Al5Cu2Ni2Ir in Cm, No. 8
functional: DFT (PBE)
volume: 13.9 Å^3/atom